crystal  symmetry  case  method  total magnetic moment per atom [μ_B/atom]
Pd-Pt-Ni compound PdPtNi6  Pmm2  FM ordering  LDA  0.57
CaY2CrO6  R-3  at 8 GPa  LDA  0.20
Pb2HfRuO6 (lead hafnium ruthenium oxide)  C2/m  -  LAK  0.20
Fe2CoPd5  P4/mmm  +1.5% biaxial strain in the (100) plane  GGA-PBE  1.23